Calculated properties

Calculations on the Rb2TiBr4I2(001) surface in C2/m (12.4 Å slab) with SCAN+rVV10 yield a CBM depth below vacuum of 4.6 eV.
Calculations on the TiSe2(001) surface in Fd-3m (12.6 Å slab) with r2SCAN+SOC yield a CBM depth below vacuum of 5.6 eV.
Calculations on the pyrite-type FeTe2(001) surface in Pa-3 (15.4 Å slab) with vdW-DF3-opt2 yield a CBM depth below vacuum of 4.7 eV.
Calculations on a sheet of Pt3SeS5 with PBEsol (remark: doubtful) yield a CBM depth below vacuum of 4.4 eV.
With PBEsol+SOC, we obtain for the (010) surface of TlFeBr3 in Pnma (3.8 Å film) a CBM depth below vacuum of 4.5 eV.
Calculations on a sheet of CoCl3 in C2/m (1 ML) with HSE06 yield a CBM depth below vacuum of 4.8 eV.
With HSE06, we obtain for the Rb2NaIrCl6(11-20) surface in P-3m1 (14.0 Å slab) a CBM depth below vacuum of 2.9 eV.
With HSE06, we obtain for a sheet of Pt3NiO8 in R-3m (1 ML) a CBM depth below vacuum of 6.2 eV.
Calculations on the TlAt(001) surface in Fm-3m (10.5 Å slab) with HSE06 yield a CBM depth below vacuum of 3.0 eV.
Calculations on a (101) film of PtTe (with a thickness of about 14 Å) with HSE06 (remark: doubtful) yield a CBM depth below vacuum of 4.6 eV.
With LDA, we obtain for the Ga4AlAs4Sb(11-20) surface in R3m (6.1 Å slab) a CBM depth below vacuum of 4.9 eV.
With PBEsol, we obtain for the SrHOI(11-20) surface in P6_3mc (4.2 Å slab) a CBM depth below vacuum of 2.0 eV.
With r2SCAN, we obtain for the Tl2HgGeTe4(100) surface in I-42m (12.5 Å slab) a CBM depth below vacuum of 4.6 eV.
With r2SCAN, we obtain for the NaO2Cl(100) surface in C2/c (11.6 Å slab) a CBM depth below vacuum of 2.4 eV.
With r2SCAN, we obtain for the YScCu2O4(11-20) surface in P-3m1 (8.4 Å slab) a CBM depth below vacuum of 1.6 eV.
Calculations on the LaS2(100) surface in Pnma (8.0 Å slab) with r2SCAN+D3(BJ)-ATM yield a CBM depth below vacuum of 4.1 eV.
With r2SCAN+SOC, we obtain for the TiSnS4(001) surface in P2_1/c (12.2 Å slab) a CBM depth below vacuum of 5.3 eV.
Calculations on a sheet of VSnPtSe6 in Cm (1 ML) with HSEsol (remark: doubtful: this k-mesh is coarse for a metal) yield a CBM depth below vacuum of 4.9 eV.
With rMS-RPBEl, we obtain for the YbZn2As2(11-20) surface in P-3m1 (8.3 Å slab) (remark: 4f levels left out) a CBM depth below vacuum of 3.0 eV.
Calculations on the CsGeBiBr6(11-20) surface in P312 (3.6 Å slab) with HSE06 yield a CBM depth below vacuum of 3.3 eV.
Calculations on the Sr2SbBr(11-20) surface in R-3m (11.9 Å slab) with LAK yield a CBM depth below vacuum of 2.8 eV.
With mTASK, we obtain for the BaAu2P4(100) surface in Fddd (4.9 Å slab) a CBM depth below vacuum of 2.8 eV.
Calculations on the (010) surface of PbHfO3 in P21/m (6.9 Å film) with TASK yield a CBM depth below vacuum of 1.2 eV.
Calculations on the InAl4P4As(11-20) surface in R3m (5.9 Å slab) with HLE16 yield a CBM depth below vacuum of 5.5 eV.